Calculated properties

compound & symmetry & functional & remark & result \\
\hline
CrFe2 & I4/mmm & r2SCAN meta-GGA & - & L* 78; redness (a*) 0.00; yellowness (b*) -1; chroma C* 1 \\
Ni3RuPt & P-1 & r2SCAN meta-GGA & - & D(E_F) 1.22 per eV per atom \\
Hf4NiIr & I422 & r2SCAN meta-GGA & - & average partial charge on hafnium by Bader partitioning 1.00 e; average partial charge on nickel by Bader partitioning -1.49 e; average partial charge on iridium by Bader partitioning -2.52 e \\
double perovskite Ba2YSbO6 & Fm-3m & r2SCAN meta-GGA & - & Ba 5p PDOS per atom integrated over occupied states 5.9; DOS-weighted average of E − E_VBM over occupied Ba 5p states -10.66 eV; Y 4d PDOS per atom integrated over occupied states 1.4; DOS-weighted average of E − E_VBM over occupied Y 4d states -2.44 eV; Sb 5s PDOS per atom integrated over occupied states 0.7; DOS-weighted average of E − E_VBM over occupied Sb 5s states -7.22 eV \\
monoclinic Y4CPSe2 & P2/m, #10 & r2SCAN meta-GGA & - & plasma frequency 3.62 eV; Fermi velocity v_F (rms) 6.91 ×10⁵ m/s; resistivity–mean free path product (ρλ) 26.5 ×10⁻¹⁶ Ω m²; ω_p,min 3.24 eV; largest principal plasma frequency 3.87 eV; best-axis ρλ 24.4 ×10⁻¹⁶ Ω m² \\
hexagonal Hf3ZrN4 & P63/mmc, #194 & r2SCAN meta-GGA & - & average partial charge on hafnium by Bader partitioning 2.08 e; average partial charge on zirconium by Bader partitioning 1.67 e; average partial charge on nitrogen by Bader partitioning -1.98 e \\
monoclinic CsLi2Cu2Br6 & C2/m, #12 & r²SCAN+U+rVV10 & - & asymmetry parameter of the electric field gradient at Cu 0.88; Cu quadrupolar coupling constant C_Q (absolute value) 46.5 MHz; highest pure quadrupole resonance frequency of copper 26.1 MHz \\
trigonal Ni2RuRh2 & P-3m1, #164 & r2SCAN meta-GGA & - & width of the photon-energy range with hyperbolic dispersion 0.00 eV; average imaginary part of the interband relative permittivity (800–2500 nm) 98 \\
monoclinic VO2 & C2/c, #15 & r²SCAN+U & - & effective valence band density of states (300 K) 1.3e+20 cm⁻³; separation of the two highest valence bands in the VBM spin channel 0.10 eV; separation of the valence-band edges of the two spin channels 2.02 eV \\
cubic TbZn & Pm-3m, #221 & r2SCAN meta-GGA & 4f moments left out & fractional change in magnetic moment per fractional change in volume -2.71; K 63.6 GPa \\
cubic V6GaSi & Pm-3, #200 & r2SCAN meta-GGA & - & L* 82; redness (a*) 0.00; yellowness (b*) 1; chroma C* 1 \\
Rh5In3 & Cmmm & r2SCAN meta-GGA & - & L* 80; redness (a*) 3; yellowness (b*) 3; chroma C* 4 \\